First-principles data

glassy LaAlO₃, reaction Al-O + CH3OH → Al-OCH3 + H-O of one molecule with one Al-O bond, final (product) state at a representative Al–O bond (1.81 Å), attacked Al environment 4 O, leaving O environment 2 Al + 2 La at 94°, 97° and 158° to the bond; r2SCAN+rVV10 (remark: a learned potential made the glass; other bonds change too; the attacked bond doesn't fully break); atoms-in-molecules (AIM) charge on the Al undergoing attack: 2.48 e; QTAIM charge of the leaving O atom: -1.42 e; Bader charge of the oxygen from the molecule: -1.34 e; transferred-H Bader charge: 0.58 e
Mn monomer at an A step (square microfacet) on Ir(111); transition-state theory on PBEsol with r2SCAN+rVV10's prefactor (remark: the same calculation in r2SCAN+rVV10 missed its lab check on barriers); Γ_hop per path on the terrace at 25 °C: 9.7e+08 s⁻¹; Γ_hop per path on the terrace at 100 °C: 4.7e+09 s⁻¹; Γ_hop per path on the terrace at 250 °C: 2.8e+10 s⁻¹; Γ_hop per path on the terrace at 400 °C: 7.5e+10 s⁻¹
isolated Ni adatom on strained Ag(111) (in-plane εxx = εyy = −3%); transition-state theory on RPBE with r2SCAN+rVV10's prefactor (remark: not checked against measurements; only a scale, as the barrier is under 3 kT); site-to-site jump frequency per path along the easiest direction at 25 °C: 5.2e+11 s⁻¹; site-to-site jump frequency per path along the easiest direction at 100 °C: 6.8e+11 s⁻¹; site-to-site jump frequency per path along the easiest direction at 250 °C: 9.3e+11 s⁻¹; site-to-site jump frequency per path along the easiest direction at 400 °C: 1.1e+12 s⁻¹
S substituting for Si at the coincidence interface of tetragonal MoSi2(110) with N-terminated TiN(111), substituting on the most open Si site, one solute atom per 0.71 nm², matched at 4:9 surface cells, rotated by 0.1°, TiN strained by 0.9% and 0.6%; r²SCAN (remark: not checked against measurements; an idealized interface, with no sites tried inside the TiN); segregation energy relative to a substitutional site in bulk MoSi₂ (negative = favorable segregation): -1.62 eV
wurtzite AlN (P63mc), Ge on Al's site next to Li on Al's site, charge +1, spin 1, about C1 symmetry, nucleus: N with 3 Al at 1.89 to 1.90 Å and 1 Li at 2.30 Å, 3.45 Å from the atom with the most spin; r2SCAN on HSE06 geometries (remark: the ground state is unsure; in a test radical the isotropic part was over 25% off the all-electron value); ¹⁴N isotropic hyperfine coupling constant: 19.8 MHz; nitrogen-14 anisotropic hyperfine parameter (A∥ − a)/2: 15.9 MHz
reaction AlH3(N(CH3)3)* → AlH3* + N(CH3)3* on Al/Co-terminated CoAl(110) precovered with 3.3 CH2CHCH2 per nm², supercell area of 0.91 nm²; r2SCAN+rVV10//rev-vdW-DF2 (remark: the same calculation in rev-vdW-DF2 missed its lab check on clean surfaces' barriers; only an estimate, as no saddle converged; the slab's lower magnetic state isn't used); activation energy from the adsorbed reactant: 0.56 eV; Ea,app (from the gas-phase reactant): -2.76 eV
bare Al(111), reaction CoCp(CO)2 → Co(C5H5)(CO)* + CO* (dissociative adsorption), 1.10 nm² cell; r2SCAN+rVV10 (remark: this method missed its lab check on barriers; a higher saddle may lie on the way); forward reaction barrier from the adsorbed state: 1.07 eV; ETS − E(separated reactants): -0.26 eV; reverse reaction barrier: 0.32 eV
dissociation of adsorbed CH₃CNCH₃ into adsorbed CH₃N and CH₃C on the Al-terminated NiAl(100) surface; harmonic transition-state theory on r2SCAN+rVV10//rev-vdW-DF2 (remark: the same calculation in rev-vdW-DF2 missed its lab check on barriers); log10 of the forward rate coefficient in s⁻¹ at 200 °C: 4.2; log10 of the forward rate coefficient in s⁻¹ at 300 °C: 5.9; log10 of the forward rate coefficient in s⁻¹ at 400 °C: 7.2; log10 of the reverse rate coefficient in s⁻¹ per surface site at 300 °C, for unit coverages of the reacting species: 5.0
monoclinic ZrO₂, complex of Nb substituting for Zr and Ge substituting for Zr, charge 0, spin 1/2, about C1 symmetry, nucleus: O with 1 Ge at 1.84 Å and 2 Zr at 2.12 to 2.16 Å, 1.84 Å from the atom with the most spin; HSE06 (remark: this charge is never the stable one); site-projected net spin of p character (PAW sphere): 0.065 electrons
non-crystalline Ga-Zn oxide of metal composition Ga:Zn = 1:5, Zn atom (bonded to 4 O at 1.92 to 2.26 Å), no defects, quench #6; HSE06 on r2SCAN geometries (remark: such values missed their lab check; a learned potential made the glass); ⁶⁷Zn NQCC (C_Q): 34.2 MHz
non-crystalline In-Ga oxide of metal composition In:Ga = 3:1, O atom (neighbours Ga at 1.82 Å (which has 4 O), In at 2.23 Å (5 O), In at 2.24 Å (5 O)), melt-quench model no. 3, without defects, 1 eV smearing, energy calibration from the experimental ZnO peak position; r2SCAN with half a core hole (remark: such values missed their lab check; a learned potential made the glass); oxygen K-edge photoabsorption onset (defined by σ reaching 0.25 Mb): 531.46 eV; centre of gravity of the oxygen K-edge X-ray absorption spectrum over 528–548 eV: 538.25 eV; position of the 1st of 4 absorption peaks at the O K edge: 533.9 eV; O K-edge XAS peak position (peak 2 of 4): 536.7 eV; O K-edge absorption peak energy (3rd of 4 peaks): 538.1 eV; O K-edge XAS peak position (4th of 4 peaks): 542.1 eV
Au (Fm3̄m, #225), W_Au at the (111) CTB; r²SCAN (remark: this method missed its lab check); change in fault energy per 1% of sites, estimated for a dilute random solid solution: 3.1 mJ/m²
β-Si₃N₄, Rh substituting for Si, charge -1, spin 1, about C1 symmetry, nucleus: Si with 4 N at 1.68 to 1.77 Å, 2.85 Å from the atom with the most spin; DD-PBE0 on HSE06 geometries; N↑ − N↓ in the atom's Voronoi cell: 0.005 electrons
Si₃Ge:Bi (P-4m2, [Bi] = 3.8×10²⁰ cm⁻³, 3.12% of Ge sites), periodically doped ordered alloy, neutral impurities, r2SCAN cell parameters from before doping, excluding SOC; r²SCAN (remark: not checked against measurements); doping-induced shift of the lowest level of the split conduction band edge: -0.127 eV; unfolding weight of the lowest-energy CBM sublevel: 89 %; doping-induced energy shift of the second level from the bottom of the split CB edge manifold: 0.253 eV; spectral weight (split conduction band edge, 2nd-lowest level): 7 %
CH₃CH₂I* → C₂H₅* + I* on Ru(0001) precovered with 4.9 × 10¹⁴ C₂H₅ cm⁻², supercell area of 1.02 nm²; optB88-vdW//rev-vdW-DF2 (remark: the same calculation in rev-vdW-DF2 missed its lab check on clean surfaces' barriers; the layer has a lower arrangement that the search missed; the program warned about an electronic state; the search may have missed a lower arrangement of the layer); activation energy from the adsorbed reactant: 0.38 eV; Ea,rev (from separately adsorbed products): 1.91 eV; change in transition-state energy from the clean surface, with both energies relative to the gas: 0.76 eV
ferroelectric Pca2_1 HfO₂(001) film sandwiched between Ti-terminated TiN(111) electrodes under short-circuit conditions, 8 cation planes thick, rock-salt TiN strained to fit the film, abrupt single-domain model, polarization counted from cubic fluorite, with 1 O removed for each outermost cation at its top interface, polarized toward the top interface; TASK on r2SCAN+rVV10 geometries (remark: not checked against measurements; electrons in the film probably pin an interface's barrier); change in conduction band offset at the top electrode relative to the stoichiometric interface: -1.26 eV